Computed values

With DFT (PBEsol), we obtain for MnFe6Pt (P4/mmm, No. 123) (ε_[110] = -1%, uniaxial) a density of electronic states g(E) within roughly 0.2 eV on either side of the Fermi level of 1.104 states/eV per atom, a DOS spin polarization near EF of 16.94 %, a maximum site-projected spin moment of 2.390 Bohr magnetons, an E_strain of 0.682 meV/atom and a uniaxial stress (tension positive) of -1.571 GPa.
With DFT (PBE), we obtain for CoRu (Pm-3m, No. 221) a density of electronic states g(E) within roughly 0.2 eV on either side of the Fermi level of 1.746 states/eV per atom, an average band velocity magnitude at EF of 3.147 10⁵ m/s, a DOS spin polarization near EF of -46.84 % and a maximum site-projected spin moment of 1.395 Bohr magnetons.
Calculations on Ta2CS (R-3m) with DFT (PBEsol) yield a density of electronic states g(E) within roughly 0.2 eV on either side of the Fermi level of 0.328 states/eV per atom, an average band velocity magnitude at EF of 5.649 10⁵ m/s, a Hill shear modulus of 104.0 GPa, an E_VRH of 270.7 GPa, a c11 of 376.8 GPa and a c12 of 108.3 GPa.
Calculations on PbSrNb2O6 (P4/mmm, No. 123) with PBE+rVV10L yield a density of electronic states g(E) within roughly 0.2 eV on either side of the Fermi level of 0.315 states/eV per atom.
With TPSS, we obtain for YZrS2 (R-3m, No. 166) (pressurized to 6 GPa) a density of electronic states g(E) within roughly 0.2 eV on either side of the Fermi level of 0.439 states/eV per atom and an average band velocity magnitude at EF of 7.761 10⁵ m/s.
Calculations on PtCoSi2 (Pmc21, No. 26) with LDA (VWN) yield a density of electronic states g(E) within roughly 0.2 eV on either side of the Fermi level of 0.244 states/eV per atom.
With AM05, we obtain for BaPt5 (P6/mmm, No. 191) (+1% (11-20) biaxial strain, out-of-plane dimension fixed) a density of electronic states g(E) within roughly 0.2 eV on either side of the Fermi level of 0.653 states/eV per atom.
Calculations on TiAs (Fm-3m) (-4.5% biaxial strain in the (001) plane, other dimensions held) with optB88-vdW yield a density of electronic states g(E) within roughly 0.2 eV on either side of the Fermi level of 0.728 states/eV per atom, an average band velocity magnitude at EF of 4.592 10⁵ m/s, an E_strain of 79.83 meV/atom and an average in-plane normal stress (+ tensile, − compressive) of -18.37 GPa.
Calculations on RuRhAl2 (P4/mmm) (+2% uniaxial strain along [110]) with DFT (PBE) yield a density of electronic states g(E) within roughly 0.2 eV on either side of the Fermi level of 0.452 states/eV per atom, an average band velocity magnitude at EF of 4.983 10⁵ m/s, an E_strain of 4.772 meV/atom and a uniaxial stress (tension positive) of 5.597 GPa.
Calculations on Al3Fe (Pm-3m, No. 221) (-3.6% (110) biaxial strain, out-of-plane dimension fixed) with DFT (PBE) (remark: doubtful) yield a density of electronic states g(E) within roughly 0.2 eV on either side of the Fermi level of 0.683 states/eV per atom, an average band velocity magnitude at EF of 3.825 10⁵ m/s, an E_strain of 37.59 meV/atom and an average in-plane normal stress (+ tensile, − compressive) of -13.38 GPa.
With RPBE, we obtain for Fe3NiN (Pm-3m, No. 221) a density of electronic states g(E) within roughly 0.2 eV on either side of the Fermi level of 0.935 states/eV per atom, a DOS spin polarization near EF of -69.22 % and a maximum site-projected spin moment of 2.500 Bohr magnetons.
Calculations on Ag with optB88-vdW yield a density of electronic states g(E) within roughly 0.2 eV on either side of the Fermi level of 0.272 states/eV per atom, an average band velocity magnitude at EF of 14.06 10⁵ m/s, a Hill shear modulus of 27.58 GPa, an E_VRH of 75.67 GPa, a c11 of 118.0 GPa and a c12 of 88.43 GPa. Experimentally, it has a shear modulus of 30 GPa (fcc), a Young's modulus of 78 GPa, a C11 of 124 GPa (single crystal, 300 K) and a C12 of 93.4 GPa (single crystal, 293 K).
Calculations on Sn2GeGa (Cm, No. 8) with MS2 yield a density of electronic states g(E) within roughly 0.2 eV on either side of the Fermi level of 0.417 states/eV per atom and an average band velocity magnitude at EF of 9.513 10⁵ m/s.
Calculations on WReS4 (P-6m2) with rev-vdW-DF2 yield a density of electronic states g(E) within roughly 0.2 eV on either side of the Fermi level of 0.628 states/eV per atom.
With DFT (PBE), we obtain for fluorite-type CoSi2 (Fm-3m, No. 225) a density of electronic states g(E) within roughly 0.2 eV on either side of the Fermi level of 0.351 states/eV per atom, an average band velocity magnitude at EF of 7.341 10⁵ m/s, a Hill shear modulus of 66.35 GPa, an E_VRH of 177.1 GPa, a c11 of 237.9 GPa and a c12 of 149.4 GPa. In the lab, it shows a Young's modulus of 160 GPa, a C11 of 225 GPa (single crystal, 298 K, ultrasonic) and a C12 of 138 GPa (single crystal, 298 K, ultrasonic).
Calculations on L12 PtNi3 (Pm-3m) with DFT (PBEsol) yield a density of electronic states g(E) within roughly 0.2 eV on either side of the Fermi level of 1.628 states/eV per atom, an average band velocity magnitude at EF of 2.543 10⁵ m/s, a DOS spin polarization near EF of -61.38 %, a maximum site-projected spin moment of 0.680 Bohr magnetons, a Drude plasma energy ħω_p averaged over directions of 6.644 eV and an orientation-averaged ρλ product of 4.450 10⁻¹⁶ Ω m².
With DFT-LDA, we obtain for Ga-I a density of electronic states g(E) within roughly 0.2 eV on either side of the Fermi level of 0.218 states/eV per atom.
With r2SCAN meta-GGA, we obtain for PbSi3 (P3m1, No. 156) a density of electronic states g(E) within roughly 0.2 eV on either side of the Fermi level of 0.129 states/eV per atom.
Calculations on a 2D sheet of HfZrSe3Te with RPBE (remark: doubtful) yield a density of electronic states g(E) within roughly 0.2 eV on either side of the Fermi level of 0.122 states/eV per atom.
Calculations on Sr2MoO4 (I4/mmm, No. 139) (using the Sr2VO4 cell parameters) with revPBE yield a density of electronic states g(E) within roughly 0.2 eV on either side of the Fermi level of 0.305 states/eV per atom.
Calculations on RhAl2 (P4/mmm, No. 123) with DFT (PBEsol) yield a density of electronic states g(E) within roughly 0.2 eV on either side of the Fermi level of 0.414 states/eV per atom and an average band velocity magnitude at EF of 7.339 10⁵ m/s.
With DFT (PBE), we obtain for Pd (-2% biaxial strain parallel to (001)) a density of electronic states g(E) within roughly 0.2 eV on either side of the Fermi level of 2.183 states/eV per atom, an average band velocity magnitude at EF of 2.873 10⁵ m/s, an E_strain of 5.620 meV/atom and an average in-plane normal stress (+ tensile, − compressive) of -3.342 GPa.
With DFT (PBEsol), we obtain for a sheet of SbTe2 (on the lattice of CoTe2) a density of electronic states g(E) within roughly 0.2 eV on either side of the Fermi level of 0.495 states/eV per atom.
Calculations on TaWMo2N4 (P3m1, No. 156) (ε_[0001] = -1%, uniaxial) with DFT (PBE) yield a density of electronic states g(E) within roughly 0.2 eV on either side of the Fermi level of 0.346 states/eV per atom.
Calculations on WMo (C2/m, No. 12) with DFT (PBEsol) yield a density of electronic states g(E) within roughly 0.2 eV on either side of the Fermi level of 0.541 states/eV per atom.
With SCAN, we obtain for PtCo3SiGe3 (Pm, No. 6) a density of electronic states g(E) within roughly 0.2 eV on either side of the Fermi level of 0.355 states/eV per atom.
Calculations on Ru4RhCo3 (Pmm2, No. 25) with DFT (PBEsol) yield a density of electronic states g(E) within roughly 0.2 eV on either side of the Fermi level of 1.184 states/eV per atom, a DOS spin polarization near EF of 0.91 % and a maximum site-projected spin moment of 1.001 Bohr magnetons.
With PW91, we obtain for Zr2Tl3Al3 (P-4m2) a density of electronic states g(E) within roughly 0.2 eV on either side of the Fermi level of 0.512 states/eV per atom.
With WC, we obtain for antiperovskite Fe3AlC a density of electronic states g(E) within roughly 0.2 eV on either side of the Fermi level of 0.882 states/eV per atom, a DOS spin polarization near EF of -61.99 % and a maximum site-projected spin moment of 1.047 Bohr magnetons.
Calculations on TaW (Cmmm, No. 65) (-1.2% biaxial strain parallel to (001)) with rev-vdW-DF2 yield a density of electronic states g(E) within roughly 0.2 eV on either side of the Fermi level of 0.723 states/eV per atom, an average band velocity magnitude at EF of 6.574 10⁵ m/s, an E_strain of 4.502 meV/atom and an average in-plane normal stress (+ tensile, − compressive) of -3.945 GPa.
Calculations on AuO2 (Cmcm, No. 63) with r2SCAN+rVV10 yield a density of electronic states g(E) within roughly 0.2 eV on either side of the Fermi level of 0.691 states/eV per atom.
Calculations on HfZr4N5 (R-3m, No. 166) with DFT (PBE) yield a density of electronic states g(E) within roughly 0.2 eV on either side of the Fermi level of 0.354 states/eV per atom.